First-principles data

formula & symmetry & case & method & remark & result & experiment \\
\hline
MgScNO & Pbcm & at 1.5 gigapascals & DD-r²SCANH & - & calculated band gap 3.3 eV & - \\
CaZrN$_2$ & R-3m & - & r2SCAN & - & lowest optical phonon frequency at Γ (imaginary shown as negative) 132.6 cm^-1 & - \\
CS2 & P42/mnm & - & GW (G₀W₀@r²SCAN) & - & calculated minimum direct energy gap 5.526 eV & - \\
HfTaSiGe & P2$_1$/m & - & PET-OMat-S (machine-learned potential) & - & G$_H$ 54.38 GPa; Young's modulus (Voigt–Reuss–Hill average) 145.2 GPa; ν$_H$ 0.335; polycrystalline longitudinal sound velocity 4.410 km/s; polycrystalline shear wave velocity 2.196 km/s; Debye temperature from elastic constants 285.6 K & - \\
U$_2$N$_2$Se & P-3m1 & - & PBEsol+SOC & doubtful & density of states within about 0.2 eV of the Fermi energy 1.652 states/eV per atom; largest local magnetic moment (spin contribution) 0.974 μB; largest orbital moment magnitude on any atom 1.563 μB & ordered moment = 2.2 μB (for U, 4.2 K) \\
AuMnS2 & P2/c & - & PBEsol & without LO-TO splitting & ω$_{max}$(Γ) 412 cm^-1 & - \\
TiV$_3$C$_3$ & R3m & under biaxial strain of +3% in the (0001) plane, other dimensions fixed & PBEsol & - & density of states within about 0.2 eV of the Fermi energy 0.741 states/eV per atom; ΔE vs. the undeformed cell 27.71 meV/atom; half-trace of the in-plane stress tensor (compression negative) 14.02 GPa & - \\
Si$_2$C$_3$ & Imma & in the Ge$_2$C$_3$ lattice & r²SCAN+D3(BJ)-ATM & - & density of states within about 0.2 eV of the Fermi energy 0.269 states/eV per atom & - \\
antimony(III) sulfide & P2$_1$/m & - & r²SCAN+D3(BJ) & - & electron effective mass 0.31 m0 & - \\
Pt$_2$Al & Pnma & biaxial ε$_∥$ = -2.4%, (010) plane & r2SCAN & - & density of states within about 0.4 eV of the Fermi energy 0.351 states/eV per atom; ΔE vs. the undeformed cell 16.48 meV/atom; half-trace of the in-plane stress tensor (compression negative) -7.961 GPa & - \\
CdPbAs2 & I-42d & - & r2SCAN & - & G$_H$ 20.91 GPa; Young's modulus (Voigt–Reuss–Hill average) 54.90 GPa; single-crystal elastic constant C11 65.75 GPa; single-crystal elastic constant C12 40.53 GPa; single-crystal elastic constant C13 40.08 GPa; single-crystal elastic constant C33 66.72 GPa & - \\
Au$_2$HgSiSSe$_3$ & Cm & - & r²SCAN-L & - & calculated minimum direct energy gap 0.647 eV & - \\
NaCd$_2$InS$_4$ & Pmm2 & - & HSE06 & - & lowest photon energy hν with α ≥ 10 μm⁻¹ 3.189 eV; power reflection coefficient at 589 nm 17.04 %; index of refraction at 589 nm 2.403; extinction coefficient at 589 nm 0.081; index of refraction at 193 nm 2.409; extinction coefficient at 193 nm 1.229 & - \\
FeAg$_2$Al$_3$Ga$_3$ & P-62m & - & MS-B86bl & - & density of states within about 0.2 eV of the Fermi energy 0.569 states/eV per atom & - \\
TiWMn$_4$ & F-43m & - & r2SCAN & - & enthalpy of formation 0.1 eV atom⁻¹ & - \\
CeNiSi & I4$_1$md & - & PBEsol & - & cell length a 3.955 Å; c lattice constant 13.94 Å; density 6.913 g/cm³; average nearest-neighbor distance 2.537 Å & - \\
CaAgZnSi$_2$ & F222 & atomic ordering with I-4m2 symmetry & PBEsol & - & density of states within about 0.4 eV of the Fermi energy 0.205 states/eV per atom & - \\
WCu$_8$ & I4/mmm & in the WNi$_8$ lattice & r2SCAN & - & average nearest-neighbor distance 2.446 Å; ⟨d$_{NN}$⟩ (Cu site, 12-fold coordination) 2.488 Å & - \\
Mg$_2$Hf$_2$SbAs & Cmcm & biaxial ε$_∥$ = +1%, (001) plane & HSE06 & - & density of states within about 0.4 eV of the Fermi energy 0.362 states/eV per atom; ΔE vs. the undeformed cell 2.627 meV/atom; half-trace of the in-plane stress tensor (compression negative) 1.910 GPa & - \\
PbCd$_4$S$_3$Se$_2$ & C2/m & - & HSE06 & - & calculated band gap 1.0 eV & - \\
CuCaAlSe$_3$ & Cm & - & AM05 & - & electron effective mass 0.20 m0 & - \\
C$_6$H$_{14}$N$_4$O$_6$ & P2$_1$/c & - & r²SCANh & - & calculated minimum direct energy gap 4.436 eV & - \\
ZrS$_2$I$_2$ & P-1 & - & HSE06+D3 & - & cell length a 7.170 Å; lattice parameter b 7.186 Å; c lattice constant 8.043 Å; density 4.279 g/cm³; average nearest-neighbor distance 2.509 Å; smallest first-neighbour distance of zirconium 2.577 Å & - \\
CaBeNH & P3m1 & - & TASK & - & electron effective mass 0.64 m0 & - \\